Simulation summary

Formula; Symmetry; System; Method; Specific surface energy [J/m^2]
(11-20) Al₂As₅B₂Ga surface; R3m; 7.5 Å film; DFT (PBEsol); 0.59